Computed values

Ga-Zn-O in the amorphous phase (Ga:Zn at. ratio 1:1), O atom (bonded to 1 Ga and 3 Zn; 3.30 Å from the defect) at an O vacancy (charge +2; the missing O was bonded to 2 Ga and 1 Zn; nearest metals Ga at 1.9 Å, Zn at 2.0 Å, Ga at 2.7 Å, Ga at 3.3 Å and Zn at 3.4 Å) by HSE06 on r2SCAN geometries (remark: such values missed their lab check; a learned potential made the glass) => C_Q (e²qQ/h) of ¹⁷O 1.61 MHz
In-Zn-O in the amorphous phase (In:Zn at. ratio 1:2), O atom (bonded to 1 In and 3 Zn; 3.69 Å from the defect) at an O vacancy (charge 0; the missing O was bonded to 2 In and 2 Zn; nearest metals In at 1.8 Å, Zn at 1.8 Å, Zn at 2.5 Å, In at 2.7 Å and Zn at 3.1 Å) by r2SCAN (remark: such values missed their lab check; a learned potential made the glass) => C_Q (e²qQ/h) of ¹⁷O -2.32 MHz, asymmetry ηQ of the quadrupole coupling tensor 0.59
amorphous In-Ga oxide (In:Ga = 1:2), O atom (bonded to 1 In and 2 Ga at 1.83 to 2.12 Å) (the lower in coupling of 2 such), defect-free, quenched sample 8 by r2SCAN with semicore states (remark: such values missed their lab check; a learned potential made the glass) => C_Q (e²qQ/h) of ¹⁷O 5.66 MHz
In-Ga-O in the amorphous phase (In:Ga at. ratio 1:5), O atom (bonded to 3 Ga; 3.58 Å from the defect) at an O vacancy (charge +2; the missing O was bonded to 1 In and 2 Ga; nearest metals In at 2.3 Å, Ga at 2.5 Å, Ga at 2.9 Å, Ga at 3.1 Å and Ga at 3.3 Å) by HSE06 on r2SCAN geometries (remark: such values missed their lab check; a learned potential made the glass; includes a lasting rearrangement of the glass) => C_Q (e²qQ/h) of ¹⁷O 5.79 MHz
amorphous phase of In-Ga-Zn-O with 2:3:1 cation stoichiometry, O atom (bonded to 1 In and 2 Ga; 2.82 Å from the defect) at interstitial H (charge -1; as H on metal; nearest metals Ga at 1.6 Å, In at 1.9 Å, Ga at 2.9 Å, In at 3.3 Å and Ga at 3.4 Å) by r2SCAN (remark: such values missed their lab check; a learned potential made the glass; usually not the lowest form at this charge; includes a lasting rearrangement of the glass) => C_Q (e²qQ/h) of ¹⁷O 4.50 MHz, asymmetry ηQ of the quadrupole coupling tensor 0.78
Ga-Zn-O in the amorphous phase (Ga:Zn at. ratio 1:5), O atom (bonded to 4 Zn; 3.19 Å from the defect) at interstitial H (charge +1; as a hydroxyl; nearest metals Zn at 2.4 Å, Ga at 2.5 Å, Zn at 2.6 Å, Zn at 2.6 Å and Zn at 2.8 Å) by r2SCAN (remark: such values missed their lab check; a learned potential made the glass; includes a lasting rearrangement of the glass) => C_Q (e²qQ/h) of ¹⁷O 2.70 MHz, asymmetry ηQ of the quadrupole coupling tensor 0.77
amorphous Ga-Zn oxide (Ga:Zn = 5:1), O atom (bonded to 3 Ga; 3.32 Å from the defect) at an O vacancy (charge 0; the missing O was bonded to 3 Ga; nearest metals Ga at 1.3 Å, Ga at 1.4 Å, Ga at 3.0 Å, Ga at 3.2 Å and Ga at 3.5 Å) by LAK on r2SCAN geometries (remark: such values missed their lab check; a learned potential made the glass; includes a lasting rearrangement of the glass) => C_Q (e²qQ/h) of ¹⁷O 4.62 MHz
low-density amorphous InGaZnO4 (5.24 g/cm³), O atom (bonded to 1 In and 2 Ga; 2.81 Å from the defect) at an O vacancy with one H 2.8 Å away (charge -1; as H on metal; the missing O was bonded to 2 Ga and 2 Zn; the metals nearest to the vacant site are Ga at 1.5 Å, Ga at 1.6 Å, Zn at 2.5 Å, Zn at 2.8 Å and Ga at 3.6 Å) by HSE06 on r2SCAN geometries (remark: such values missed their lab check; a learned potential made the glass; metals trap two of the electrons, and in HSE06 such forms are almost never as stable as charge +1) => C_Q (e²qQ/h) of ¹⁷O 4.63 MHz